{"compound": "HfTaNbN3", "space_group": "P21/m", "system": "-0.8% uniaxial strain along [100]", "method": "PET-OMat-S (machine-learned potential)", "ΔE vs. the undeformed cell [meV per atom]": 0.629, "uniaxial tensile stress (negative in compression) [GPa]": -2.244}
{"compound": "ordered Ga₀.₂Al₀.₈P", "space_group": "Imm2", "system": "at 0.5 GPa", "method": "DFT (PBEsol)", "V/N [Å3/atom]": 20.3}
{"compound": "gallium monophosphide (GaP)", "method": "DFT (PBE)", "E_f [eV per atom]": -0.41, "expt.": "formation enthalpy -24 kcal/mol, or -0.52 eV/atom (298 K)"}
{"compound": "ordered Rb₀.₅Na₀.₅F", "space_group": "R-3m", "method": "DFT (PBEsol)", "frequency of the lowest Γ-point optical mode (negative values denote imaginary frequencies) [1/cm]": 104.8}
{"compound": "ordered Sn₀.₂₅Si₀.₇₅", "space_group": "P-4m2", "system": "+3% biaxial strain parallel to (001)", "method": "DFT (LDA)", "frequency of the lowest Γ-point optical mode (negative values denote imaginary frequencies) [1/cm]": 96.21}
{"compound": "ordered PbS₀.₅Se₀.₅", "space_group": "R-3m", "system": "-0.75% biaxial strain parallel to (0001)", "method": "DFT (PBE)", "remark": "without LO-TO splitting", "highest-frequency Γ mode without LO–TO splitting [1/cm]": 184}
{"compound": "Janus SnSSe", "space_group": "P3m1", "system": "ε_biax = +1.5% in the (0001) plane, all other strains zero", "method": "PET-MAD-S 1.6+D3(BJ) (machine-learned potential)", "remark": "without LO-TO splitting", "highest-frequency Γ mode without LO–TO splitting [1/cm]": 313}
{"compound": "Si7C", "space_group": "P-43m", "system": "-4.5% biaxial strain in the (001) plane", "method": "DFT (r2SCAN)", "V/N [Å3/atom]": 16.3}